HSE06 ΔSCF gives an In atom (bonded to 4 O at 2.15 to 2.27 Å and 1 In at 2.82 Å; 2.2 Å from the defect's centre; 1.3 Å into the bixbyite In2O3 from the interface) at an O vacancy (charge 0; 0.1 Å into the amorphous Al2O3 from the interface) in a stack of amorphous Al2O3 on cubic bixbyite In2O3(001) (remark: atoms' shifts narrowly missed their lab check; one small model of the interface; includes a wider rearrangement of the stack) an In 3d chemical shift relative to the same atom in the absence of the defect of -0.39 eV.
LAK ΔSCF on r2SCAN geometries predicts that an In atom (with a share of the trapped electrons; neighbours O at 2.14, 2.19, 2.20 and 2.29 Å; nearest metal Ga at 2.58 Å; 1.57 Å from the defect) at an O vacancy (charge 0; the missing O was bonded to 1 In, 2 Ga and 1 Zn; nearest metals In at 1.6 Å, Ga at 1.6 Å, Ga at 2.7 Å, Zn at 3.1 Å and Ga at 3.2 Å) in a-In–Ga–Zn–O with cation ratio In:Ga:Zn = 3:2:1 (remark: not checked against measurements; a learned potential made the glass; the structure isn't a minimum in HSE06) has an indium 3d core-level binding energy minus its mean value in the film without defects of -0.41 eV.
r2SCAN ΔSCF gives an In atom (with a share of the trapped electrons; neighbours O at 2.13, 2.18, 2.20 and 2.23 Å; nearest metal In at 2.85 Å; 1.86 Å from the defect) at an O vacancy holding one H (charge -1; as H on metal; the missing O was bonded to 3 In; nearest metals In at 1.9 Å, In at 2.0 Å, In at 2.7 Å, Zn at 3.0 Å and Zn at 3.1 Å) in amorphous In-Zn oxide (In:Zn = 2:1) (remark: not checked against measurements; a learned potential made the glass; it may ionize in a larger cell; metals trap two of the electrons, and in HSE06 such forms are almost never as stable as charge +1; without the cell's charged background, about 0.2 eV higher per unit of positive charge) an indium 3d core-level binding energy minus its mean value in the film without defects of -0.43 eV.
HSE06 ΔSCF on r2SCAN geometries gives an In atom (neighbours O at 2.12, 2.12, 2.15, 2.15, 2.20 and 2.30 Å; nearest metal Zn at 3.02 Å; 2.78 Å from the defect) at interstitial H (charge +1; as a hydroxyl; nearest metals In at 2.5 Å, Zn at 2.6 Å, In at 2.6 Å, Zn at 2.7 Å and Zn at 2.8 Å) in a-In–Ga–Zn–O with cation ratio In:Ga:Zn = 2:1:3 (remark: not checked against measurements; a learned potential made the glass; without the cell's charged background, about 0.2 eV higher per unit of positive charge) an indium 3d core-level binding energy minus its mean value in the film without defects of 0.01 eV.